Calculated properties

compound	symmetry	method	volume [Å³ per atom]
trigonal CdLiNaO2	P3m1	r²SCAN	12.3